DFT-PBEsol gives Tl<sub>2</sub>As in P-62m a net magnetic moment of 0.00 μB per atom. DFT-r2SCAN predicts that NiMnSbAs in P3m1 has a volume of 17.5 Å³ per atom.